[RPBE on rescaled r²SCAN geometries] Mo2C (molybdenum hemicarbide) [Pbcn, #60], O bound to the C vacancy (remark: not checked against measurements; the lowest interstitial has a host atom off its site, which may take a high barrier to reach; in the undisturbed crystal it would dissolve less, bind to vacancies more strongly and perhaps move faster): log10 of the vacancies per host atom needed to trap half of the O (100 °C) = -18.0, log10 of the vacancies per host atom needed to trap half of the O (400 °C) = -10.2, log10 of the vacancies per host atom needed to trap half of the O (800 °C) = -6.6
[GGA-PBEsol] OH-terminated α-cristobalite SiO2(101) with 4.9 single Si-OH groups per nm², band of the rock of CH3 bonded to C (mixed with the rock of CH2 bonded to C and O; the 3rd highest in wavenumber of 3 such; 3 modes per cell) at the reacting site after the step O-H* + Hf(OEt)4 → O-Hf(OEt)3* + EtOH, A_cell = 1.6 nm² (remark: not checked against measurements; the product may have lower forms): infrared intensity (per cell, field normal to the surface) = 0.5 km/mol
[r²SCAN+rVV10//rev-vdW-DF2] Pt(PF3)4 adsorbed on Pt(111) (remark: the same calculation in rev-vdW-DF2 missed its lab check): adsorption energy (negative if bound) = -0.85 eV, formation energy (against Pt(s), HF(g), PH3(g) and H2(g)) = -8.94 eV
[r²SCAN] wurtzite gallium(III) nitride [P6_3mc, #186], Ca–F defect pair (Ca_Ga–F_i), charge -1, C1 symmetry, local vibrational mode: the 8th highest of 9, in a phonon gap: share of the mode's kinetic energy (on an N 2.33 Å from the defect's F) = 0.02, angle of the motion from the c axis (for the defect's F) = 72 degrees
[HSE06 on r²SCAN geometries] interstitially incorporated Ru in amorphous La2Hf2O7, +1 charge state, Fermi level at the middle of the gap, averaged over supercells using the most stable site in each (remark: not checked against measurements; a learned potential made the glass; the glass settled further in some cells): solution energy (against a free Ru atom) = -3.16 eV
[PBE0-D3(BJ)/SMD//B3LYP-D4 with no outer waters] aqueous conversion of [Ga(C3H4N2)2(OH)(H2O)3]²⁺ (octahedral, singlet, ligand bound by 2 ring N, protonated at ring N ×2) to [Ga(C3H4N2)2(OH)(H2O)2]²⁺ (trigonal bipyramidal, singlet, ligand bound by 2 ring N, protonated at ring N ×2), balanced by liquid water; ligand, in any protonation state: imidazole (remark: not checked against measurements): standard Gibbs energy change at 25 °C = -3.4 kJ/mol
[r²SCAN] amorphous In2O3 (a-In2O3), O atom (bonded to 4 In; 3.62 Å from the defect) at interstitial H (charge -1; as a hydroxyl; nearest metals In at 2.5 Å, In at 2.7 Å, In at 2.8 Å, In at 2.9 Å and In at 2.9 Å) (remark: not checked against measurements; a learned potential made the glass; it may ionize in a larger cell; metals trap two of the electrons, and in HSE06 such forms are almost never as stable as charge +1; includes a lasting rearrangement of the glass; without the cell's charged background, about 0.2 eV higher per unit of positive charge; with the core hole its sign may differ): initial-state O 1s binding-energy shift (relative to its element's mean in the defect-free film) = 0.19 eV, initial-state O 1s binding-energy shift (relative to the same atom without the defect) = -0.24 eV
[rev-vdW-DF2] the reaction SiClCH3* → CH3* + SiCl* on Mo/Si-terminated tetragonal MoSi2(110) (remark: not checked against measurements): reaction energy (each species adsorbed separately) = 0.54 eV